DFT results

orthorhombic perovskite LaCrO₃ ((001)-layered antiferromagnetic order) was studied in r²SCAN+rVV10 (remark: doubtful: it includes the strain energy of another functional's geometry), where its energy difference ΔE relative to the ferromagnetically initialised solution equals -69.31 meV per Cr atom.
CdCr₂S₄ thiospinel (without spin polarization) was studied in PBE+U (remark: doubtful: it includes the strain energy of another functional's geometry), where its energy difference ΔE relative to the ferromagnetically initialised solution equals 2716 meV per Cr atom.
Cr₂PBr₂I (Pmm2, #25) ((010)-layered antiferromagnetic order) was studied in DFT (LDA) (remark: doubtful: it includes the strain energy of another functional's geometry), where its energy difference ΔE relative to the ferromagnetically initialised solution equals 58.82 meV per Cr atom.
KCrS₂ (R3̄m, #166) (without spin polarization) was studied in LDA+U (remark: doubtful: it includes the strain energy of another functional's geometry), where its energy difference ΔE relative to the ferromagnetically initialised solution equals 2679 meV per Cr atom.
CrNbS₄ (Cmmm, #65) ((110)-layered antiferromagnetic order) was studied in DFT-r2SCAN (remark: doubtful: it includes the strain energy of another functional's geometry), where its energy difference ΔE relative to the ferromagnetically initialised solution equals -79.86 meV per Cr atom.
Within vdW-DF2, K₃CrF₇ (P4/mbm, #127) (without spin polarization) is found to have an energy difference ΔE relative to the ferromagnetically initialised solution of 1132 meV per Cr atom.
Within DFT-r2SCAN, Cr₂CN (R3̄m, #166) (without spin polarization) (remark: doubtful: it includes the strain energy of another functional's geometry) is found to have an energy difference ΔE relative to the ferromagnetically initialised solution of 604.5 meV per Cr atom.
CrAu₄ (I4/m, #87) (without spin polarization) was studied in DFT-PBEsol (remark: doubtful: it includes the strain energy of another functional's geometry), where its energy difference ΔE relative to the ferromagnetically initialised solution equals 1257 meV per Cr atom.
AuInCr₄S₈ (F4̄3m, #216) ((001)-layered antiferromagnetic order) was studied in DFT-r2SCAN (remark: doubtful: it includes the strain energy of another functional's geometry), where its energy difference ΔE relative to the ferromagnetically initialised solution equals 58.68 meV per Cr atom.
Within DFT-PBE, NiAs-type CrTe (P6₃/mmc, #194) ((101̄0)-layered antiferromagnetic order) (remark: doubtful: it includes the strain energy of another functional's geometry) is found to have an energy difference ΔE relative to the ferromagnetically initialised solution of 83.58 meV per Cr atom.
LiCrSi₂O₆ pyroxene (C2/c, #15) (without spin polarization) was studied in PBE+U (remark: doubtful: it includes the strain energy of another functional's geometry), where its energy difference ΔE relative to the ferromagnetically initialised solution equals 3478 meV per Cr atom.
CrF₃ (R3̄c, #167) ((0001)-layered antiferromagnetic order) was studied in PBEsol+U (remark: doubtful: it includes the strain energy of another functional's geometry), where its energy difference ΔE relative to the ferromagnetically initialised solution equals -2.09 meV per Cr atom.
hexagonal CsCrCl₃ (P6₃/mmc, #194) (without spin polarization) was studied in DFT-r2SCAN (remark: doubtful: it includes the strain energy of another functional's geometry), where its energy difference ΔE relative to the ferromagnetically initialised solution equals 2103 meV per Cr atom.
Within vdW-DF-cx, CrTaTe₄ (P2/m, #10) ((010)-layered antiferromagnetic order) (remark: doubtful: it includes the strain energy of another functional's geometry) is found to have an energy difference ΔE relative to the ferromagnetically initialised solution of -30.02 meV per Cr atom.
Within DFT (LDA), AgCrSe₂ (R3m, #160) ((0001)-layered antiferromagnetic order) (remark: doubtful: it includes the strain energy of another functional's geometry) is found to have an energy difference ΔE relative to the ferromagnetically initialised solution of -2.50 meV per Cr atom.
NiAs-type CrSb (P63/mmc) (spins alternating (10-10) planes) was studied in DFT-PBEsol (remark: doubtful: it includes the strain energy of another functional's geometry), where its energy difference ΔE relative to the ferromagnetically initialised solution equals 101.1 meV per Cr atom.
spinel CaCr₂O₄ (without spin polarization) was studied in LDA+U (remark: doubtful: it includes the strain energy of another functional's geometry), where its energy difference ΔE relative to the ferromagnetically initialised solution equals 3097 meV per Cr atom.
Within DFT-r2SCAN, CrSi (P6₃/mmc, #194) ((112̄0)-layered antiferromagnetic order) (remark: doubtful: it includes the strain energy of another functional's geometry) is found to have an energy difference ΔE relative to the ferromagnetically initialised solution of 119.1 meV per Cr atom.
CuAl2-type CrSb₂ (without spin polarization) was studied in WC (remark: doubtful: it includes the strain energy of another functional's geometry), where its energy difference ΔE relative to the ferromagnetically initialised solution equals 148.8 meV per Cr atom.
MgCdCr₄Se₈ (F4̄3m, #216) (without spin polarization) was studied in DFT-PBEsol, where its energy difference ΔE relative to the ferromagnetically initialised solution equals 871.1 meV per Cr atom.
Within vdW-DF-C09, CrTaO₄ (Pmn2₁, #31) ((001)-layered antiferromagnetic order) (remark: doubtful: it includes the strain energy of another functional's geometry) is found to have an energy difference ΔE relative to the ferromagnetically initialised solution of -12.99 meV per Cr atom.
InCrO₃ (Pna2₁, #33) (without spin polarization) was studied in PBE+U (remark: doubtful: it includes the strain energy of another functional's geometry), where its energy difference ΔE relative to the ferromagnetically initialised solution equals 3559 meV per Cr atom.
LaCrGe₃ (P6₃/mmc, #194) (without spin polarization) was studied in DFT-r2SCAN (remark: doubtful: it includes the strain energy of another functional's geometry), where its energy difference ΔE relative to the ferromagnetically initialised solution equals 540.7 meV per Cr atom.
Within PBE+U, perovskite YCrO₃ (without spin polarization) (remark: doubtful: it includes the strain energy of another functional's geometry) is found to have an energy difference ΔE relative to the ferromagnetically initialised solution of 3439 meV per Cr atom.